Simulation summary

When Zn4MnSe5 (R3m) is calculated with r2SCAN shifted to the HSE06 gap, the theoretical absorption onset energy minus bandgap is 0.08 eV, the absorption threshold for vertical transitions at α = 10 μm⁻¹ is 3.48 eV, the α at 589 nm (direct transitions only) is 0.00 per μm and the limiting efficiency of a 0.5-micrometre-thick solar cell based on the direct absorption spectrum is 10.9 %. When hafnium disulfide (HfS2) (R-3m) is calculated with r2SCAN+rVV10 shifted to the HSE06 gap, the theoretical absorption onset energy minus bandgap is 1.19 eV, the absorption threshold for vertical transitions at α = 10 μm⁻¹ is 3.04 eV, the α at 589 nm (direct transitions only) is 0.00 per μm and the limiting efficiency of a 0.5-micrometre-thick solar cell based on the direct absorption spectrum is 2.6 %.